{"compound": "ZnSe (zinc selenide)", "space_group": "P63mc", "system": "P63mc configuration 1 prior to optimization", "method": "RS-DDH", "calculated smallest direct gap [eV]": 2.465, "experiment": "ZnSe (zincblende, F-43m): band gap = 2.67 eV"}
{"compound": "YbPt3B2", "space_group": "P6/mmm", "method": "DFT (r2SCAN)", "density [g/cm³]": 15.66, "lattice constant a [Å]": 5.399}